Simulation summary

formula; space group; case; theory; remark; result
amorphous phase of In-Ga-Zn-O with 5:1:6 cation stoichiometry; -; "O atom (neighbours Zn at 1.90 Å (which has 3 O), Zn at 1.90 Å (4 O), In at 2.06 Å (6 O); 3.2 Å from the defect) at an O vacancy holding one H (charge -1; as H on metal; the missing O was bonded to 1 In, 1 Ga and 1 Zn; nearest metals In at 1.7 Å, In at 2.0 Å, In at 2.3 Å, Zn at 2.3 Å and Zn at 3.7 Å)"; LAK ΔSCF on r²SCAN geometries; "not checked against measurements; a learned potential made the glass; the structure isn't a minimum in HSE06; metals trap two of the electrons, and in HSE06 such forms are almost never as stable as charge +1; without the cell's charged background, about 0.2 eV higher per unit of positive charge"; core-level O 1s binding-energy shift (relative to its element's mean in the defect-free film) -0.37 eV
a-InGaZnO4 at a low density of 5.24 g/cm³; -; O atom (neighbours Ga at 1.94 Å (which has 5 O), Zn at 1.97 Å (4 O), Zn at 2.09 Å (4 O), In at 2.16 Å (5 O)), non-defective cell, melt-quench realization 1; HSE06 ΔSCF on r²SCAN geometries; "not checked against measurements; a learned potential made the glass"; core-level O 1s binding-energy shift (relative to its element's mean in the defect-free film) 0.32 eV
metal-insulator-metal stack (amorphous SiO2, Mo(110) electrodes, O excess of 1.8 atoms/nm²); -; "O atom (bonded to 2 Si at 1.62 to 1.72 Å and 1 Mo at 2.42 Å; 2.3 Å into the amorphous SiO2 from the electrode's outer plane) in a stack"; r²SCAN ΔSCF; "atoms' shifts narrowly missed their lab check; one small model of the interface; the stack has a lower, rebuilt form; the shift's zero is unsure by a few tenths of an eV"; core-level O 1s binding-energy shift (relative to the mean line 3 to 5.5 Å from the metal in the amorphous SiO2) -0.03 eV
α-Al2O3 (0001) (hydroxylated, bridging OH: 15.3 nm⁻²); -; "O atom (in CH4AlO; bonded to H and Al; accepting an H bond from O) of the adsorbed product of the step O-AlMe2* + H2O → O-AlMe(OH)* + CH4 (earlier: AlMe3 monomer binds at O-H and loses Me as CH4), coverage 0.73 × 10¹⁴ cm⁻²"; PBEsol ΔSCF on r²SCAN+rVV10 geometries; "not checked against measurements; the product may have lower forms"; core-level O 1s binding-energy shift (relative to O bonded to 2 H in gaseous H2O) -4.60 eV
amorphous HfO2/amorphous SiO2 stack sandwiched between TiN(001) electrodes with 1.7 additional oxygen atoms/nm²; -; "O atom (bonded to 2 Hf at 1.97 Å with an angle of 157°; 3.2 Å from the defect's centre; 4.5 Å into the amorphous HfO2 from the electrode's outer plane) at Al on Hf's site (2.4 Å into the amorphous HfO2 from the electrode's outer plane) in a stack"; PBEsol ΔSCF on r²SCAN geometries; "atoms' shifts narrowly missed their lab check; one small model of the interface; includes a wider rearrangement of the stack"; "core-level O 1s binding-energy shift (relative to the same atom without the defect) -0.54 eV; initial-state part of the O 1s shift (relative to the same atom without the defect) -0.54 eV; final-state (screening) part of the O 1s shift (relative to the same atom without the defect) 0.00 eV"
amorphous In-Ga-Zn oxide (In:Ga:Zn = 3:1:2); -; "O atom (neighbours In at 2.08 Å (which has 5 O), In at 2.11 Å (4 O), In at 2.15 Å (5 O); 2.4 Å from the defect) at an O vacancy (charge 0; the missing O was bonded to 4 In; nearest metals In at 1.7 Å, In at 2.1 Å, In at 2.2 Å, In at 2.4 Å and Ga at 3.4 Å)"; r²SCAN ΔSCF; "not checked against measurements; a learned potential made the glass; includes a lasting rearrangement of the glass"; core-level O 1s binding-energy shift (relative to its element's mean in the defect-free film) -0.52 eV
hexagonal La2O3; P-3m1; germanium substitutional on lanthanum, charge -1, atom: O with 3 La at 2.30 to 2.34 Å, 3.2 Å from the defect; PBEsol ΔSCF on r²SCAN geometries; such values missed their lab check; "core-level O 1s binding-energy shift (relative to the same site in the perfect crystal) -0.55 eV; core-level O 1s binding-energy shift (relative to the mean over O's sites in the perfect crystal) -0.42 eV"
a-SiO2 (4.1 F/nm²); -; "O atom (in Cl3MoO; bonded to Mo) of reacted MoOCl4 (split into Cl3MoO (on O) and Cl (on Si)), coverage 0.69 × 10¹⁴ cm⁻²"; HSE06 ΔSCF on r²SCAN+rVV10 geometries; "not checked against measurements; one small patch, and a learned potential made the glass; the surface is metastable, as it has a lower form; other products may be lower"; core-level O 1s binding-energy shift (relative to O bonded to Mo in gaseous MoOCl4) -0.65 eV